1. Ge segregated at the Σ5 (310)[001] symmetric tilt grain boundary in bcc Mo, one solute atom per 0.78 nm²: RPBE (remark: the same calculation in r2SCAN missed its lab check) solute binding energy at the most stable site relative to a substitutional site in bulk Mo, negative if bound -0.57 eV